When AcOBr (101) (No. 129) (film thickness 11.1 Å) is calculated with r2SCAN+D3(BJ)-ATM, the surface energy per unit area is 0.96 J/m2.

We ran optPBE-vdW on a (110) thin film of WRu2Si (≈8-Å-thick layer with the outermost Ru substituted by Fe, indices in the ordered crystal's lattice basis) and found that its net magnetic moment μ is 0.31 μB/atom.

We ran PBEsol on a neutral vacancy on the tin sublattice (site 5 of 8) in Sn8Ge2S9Se (No. 1) (cell size N_atoms = 40) and found that its average displacement of first-nearest-neighbor atoms away from the defect site is 0.049 angstrom and its displacement d_max of the most displaced host atom is 0.238 angstrom.

When SrGeS3 (No. 221) is calculated with PBEsol, the νH is 0.291, the speed of sound (longitudinal, polycrystalline) is 5.373 km/s, the transverse elastic wave velocity in the polycrystal is 2.917 km/s and the elastic Debye temperature θD is 348.6 K.

When BaZn2Sb2 (No. 62) is calculated with HSE06, the calculated electronic band gap is 0.29 eV.

When the neutral antimony self-interstitial in YSb4Te7 (No. 164) (cell size N_atoms = 36) is calculated with r2SCAN+D3(BJ), the displacement d_max of the most displaced host atom is 1.680 angstrom.

We ran TASK on SrAgCrTe3 (010) (No. 11) (film thickness 8.4 Å) and found that its highest spin magnetic moment among all atomic sites is 3.772 μ_B.

When CoPd2 (No. 71) is calculated with EAM (force field), the mean atomic volume is 13.7 Å³ per atom.